When CaFeZnP in P4/nmm is calculated with r²SCAN, the plasma frequency is 4.08 eV, the rms Fermi velocity is 4.90 ×10⁵ m/s, the resistivity times mean free path is 18.6 ×10⁻¹⁶ Ω m², the lowest plasma frequency is 1.76 eV, the highest plasma frequency is 4.84 eV and the resistivity times mean free path along best axis is 14.4 ×10⁻¹⁶ Ω m². We ran r²SCAN on Sn3As2P in I4/mmm and found that its plasma frequency is 8.56 eV, its rms Fermi velocity is 14.3 ×10⁵ m/s, its resistivity times mean free path is 9.72 ×10⁻¹⁶ Ω m², its lowest plasma frequency is 8.40 eV, its highest plasma frequency is 8.63 eV and its resistivity times mean free path along best axis is 9.46 ×10⁻¹⁶ Ω m². When NiAuF in Cmc2_1 is calculated with r²SCAN, the plasma frequency is 2.05 eV, the rms Fermi velocity is 2.73 ×10⁵ m/s, the resistivity times mean free path is 35.8 ×10⁻¹⁶ Ω m², the lowest plasma frequency is 0.93 eV, the highest plasma frequency is 3.00 eV and the resistivity times mean free path along best axis is 18.5 ×10⁻¹⁶ Ω m². When Dy2InGe2 in P4/mbm is calculated with r²SCAN, the plasma frequency is 3.74 eV, the rms Fermi velocity is 5.37 ×10⁵ m/s, the resistivity times mean free path is 19.6 ×10⁻¹⁶ Ω m², the lowest plasma frequency is 3.60 eV, the highest plasma frequency is 4.01 eV and the resistivity times mean free path along best axis is 16.4 ×10⁻¹⁶ Ω m². We ran r²SCAN on YOsB4 in Pbam and found that its plasma frequency is 2.92 eV, its rms Fermi velocity is 4.92 ×10⁵ m/s, its resistivity times mean free path is 30.2 ×10⁻¹⁶ Ω m², its lowest plasma frequency is 2.64 eV, its highest plasma frequency is 3.06 eV and its resistivity times mean free path along best axis is 26.2 ×10⁻¹⁶ Ω m². When Sc2NiPt3 in Cmmm is calculated with r²SCAN, the plasma frequency is 4.20 eV, the rms Fermi velocity is 5.51 ×10⁵ m/s, the resistivity times mean free path is 16.7 ×10⁻¹⁶ Ω m², the lowest plasma frequency is 3.62 eV, the highest plasma frequency is 4.55 eV and the resistivity times mean free path along best axis is 14.7 ×10⁻¹⁶ Ω m². We ran r²SCAN on CaAg2Ga3 in C2/m and found that its plasma frequency is 4.58 eV, its rms Fermi velocity is 6.81 ×10⁵ m/s, its resistivity times mean free path is 17.0 ×10⁻¹⁶ Ω m², its lowest plasma frequency is 3.84 eV, its highest plasma frequency is 5.49 eV and its resistivity times mean free path along best axis is 12.5 ×10⁻¹⁶ Ω m². We ran r²SCAN+rVV10 on NaAg5Cl8 in I-4 and found that its plasma frequency is 1.43 eV, its rms Fermi velocity is 1.48 ×10⁵ m/s, its resistivity times mean free path is 39.0 ×10⁻¹⁶ Ω m², its lowest plasma frequency is 1.10 eV, its highest plasma frequency is 1.57 eV and its resistivity times mean free path along best axis is 31.4 ×10⁻¹⁶ Ω m². When MnCoNiGa in F-43m is calculated with r²SCAN, the plasma frequency is 5.68 eV, the rms Fermi velocity is 7.80 ×10⁵ m/s, the resistivity times mean free path is 12.4 ×10⁻¹⁶ Ω m² and the spin polarisation of current is 95 %. When CaPd5In2 in I4/mmm is calculated with r²SCAN, the plasma frequency is 4.87 eV, the rms Fermi velocity is 6.66 ×10⁵ m/s, the resistivity times mean free path is 14.3 ×10⁻¹⁶ Ω m², the lowest plasma frequency is 4.78 eV, the highest plasma frequency is 5.04 eV and the resistivity times mean free path along best axis is 14.2 ×10⁻¹⁶ Ω m². When Sr2NiCu3As4 in P-4m2 is calculated with r²SCAN, the plasma frequency is 4.43 eV, the rms Fermi velocity is 5.43 ×10⁵ m/s, the resistivity times mean free path is 15.3 ×10⁻¹⁶ Ω m², the lowest plasma frequency is 2.63 eV, the highest plasma frequency is 5.10 eV and the resistivity times mean free path along best axis is 12.0 ×10⁻¹⁶ Ω m². When TlMnZrS3 in Cmcm is calculated with r²SCAN, the plasma frequency is 2.09 eV, the rms Fermi velocity is 3.89 ×10⁵ m/s, the resistivity times mean free path is 46.5 ×10⁻¹⁶ Ω m², the lowest plasma frequency is 0.30 eV, the highest plasma frequency is 2.99 eV and the resistivity times mean free path along best axis is 24.4 ×10⁻¹⁶ Ω m². When Mg4Pt7Ga6 in Im-3m is calculated with r²SCAN, the plasma frequency is 5.00 eV, the rms Fermi velocity is 6.99 ×10⁵ m/s and the resistivity times mean free path is 14.2 ×10⁻¹⁶ Ω m². When Ba2USe2S2 in I4/mmm is calculated with r²SCAN+rVV10, the plasma frequency is 1.33 eV, the rms Fermi velocity is 2.93 ×10⁵ m/s, the resistivity times mean free path is 83.5 ×10⁻¹⁶ Ω m², the lowest plasma frequency is 0.27 eV, the highest plasma frequency is 1.62 eV and the resistivity times mean free path along best axis is 56.5 ×10⁻¹⁶ Ω m². We ran r²SCAN on Ba3ZnIn4 in Pmmn and found that its plasma frequency is 2.00 eV, its rms Fermi velocity is 3.39 ×10⁵ m/s, its resistivity times mean free path is 53.5 ×10⁻¹⁶ Ω m², its lowest plasma frequency is 1.06 eV, its highest plasma frequency is 2.91 eV and its resistivity times mean free path along best axis is 34.9 ×10⁻¹⁶ Ω m². We ran r²SCAN on BaMg3Al in P21/m and found that its plasma frequency is 3.11 eV, its rms Fermi velocity is 4.42 ×10⁵ m/s, its resistivity times mean free path is 24.9 ×10⁻¹⁶ Ω m², its lowest plasma frequency is 2.01 eV, its highest plasma frequency is 3.86 eV and its resistivity times mean free path along best axis is 17.3 ×10⁻¹⁶ Ω m². We ran r²SCAN on RhAuBi2 in P-3m1 and found that its plasma frequency is 5.89 eV, its rms Fermi velocity is 7.40 ×10⁵ m/s, its resistivity times mean free path is 11.0 ×10⁻¹⁶ Ω m², its lowest plasma frequency is 4.61 eV, its highest plasma frequency is 6.44 eV and its resistivity times mean free path along best axis is 9.29 ×10⁻¹⁶ Ω m². We ran r²SCAN on Ru2NbIn in Fm-3m and found that its plasma frequency is 1.01 eV, its rms Fermi velocity is 3.85 ×10⁵ m/s and its resistivity times mean free path is 193 ×10⁻¹⁶ Ω m². When LaNi2GaGe in P4/nmm is calculated with r²SCAN, the plasma frequency is 4.32 eV, the rms Fermi velocity is 3.97 ×10⁵ m/s, the resistivity times mean free path is 11.0 ×10⁻¹⁶ Ω m², the lowest plasma frequency is 3.36 eV, the highest plasma frequency is 4.73 eV and the resistivity times mean free path along best axis is 9.03 ×10⁻¹⁶ Ω m². When Au4SnSb2 in C2/c is calculated with r²SCAN, the plasma frequency is 3.74 eV, the rms Fermi velocity is 6.00 ×10⁵ m/s, the resistivity times mean free path is 22.7 ×10⁻¹⁶ Ω m², the lowest plasma frequency is 3.44 eV, the highest plasma frequency is 4.13 eV and the resistivity times mean free path along best axis is 19.5 ×10⁻¹⁶ Ω m². When Mg2Ni6C in Fm-3m is calculated with r²SCAN, the plasma frequency is 2.01 eV, the rms Fermi velocity is 4.29 ×10⁵ m/s and the resistivity times mean free path is 53.7 ×10⁻¹⁶ Ω m². When MgRh6B5 in C2/m is calculated with r²SCAN, the plasma frequency is 3.13 eV, the rms Fermi velocity is 4.50 ×10⁵ m/s, the resistivity times mean free path is 23.5 ×10⁻¹⁶ Ω m², the lowest plasma frequency is 2.50 eV, the highest plasma frequency is 3.72 eV and the resistivity times mean free path along best axis is 16.7 ×10⁻¹⁶ Ω m². We ran r²SCAN on Sc5Cu4In in P4/mmm and found that its plasma frequency is 4.55 eV, its rms Fermi velocity is 4.70 ×10⁵ m/s, its resistivity times mean free path is 11.5 ×10⁻¹⁶ Ω m², its lowest plasma frequency is 3.96 eV, its highest plasma frequency is 4.82 eV and its resistivity times mean free path along best axis is 10.2 ×10⁻¹⁶ Ω m². When CaCuSi2 in P21/m is calculated with r²SCAN, the plasma frequency is 3.64 eV, the rms Fermi velocity is 6.99 ×10⁵ m/s, the resistivity times mean free path is 27.7 ×10⁻¹⁶ Ω m², the lowest plasma frequency is 1.62 eV, the highest plasma frequency is 5.14 eV and the resistivity times mean free path along best axis is 14.3 ×10⁻¹⁶ Ω m².